First-principles data

Task: estimate the PBEsol on r²SCAN+rVV10 geometries result for a shorted MIM capacitor with a wurtzite Al0.67Sc0.33N(0001) dielectric and Pt(111) electrodes (8 cation planes thick, ordered alloy with zigzag chains of the rarer cation, fcc Pt strained to fit the film, abrupt single-domain model, polarized from bottom to top, with one added H atom in the layer of cation plane 7 from the bottom, one per 55 Å², neutral cell) (remark: not checked against measurements).
Answer: formation energy of the added H, relative to H2 at 0 K, uncorrected 0.11 eV

Q: What does PBEsol on r²SCAN+rVV10 geometries give for the Mo/o-Hf0.5Zr0.5O2/Mo stack in short circuit ((001)-oriented Pca2_1 film, (110)-oriented metal) (8 cation planes thick, ordered alloy, bcc Mo strained to fit the film, abrupt single-domain model, polarization counted from cubic fluorite, polarized from bottom to top, with one added H atom between cation planes 6 and 7 from the bottom, one per 79 Å², neutral cell) (remark: not checked against measurements; includes a change in the film far from the defect)?
A: The formation energy of the added H, relative to H2 at 0 K, uncorrected is 0.95 eV.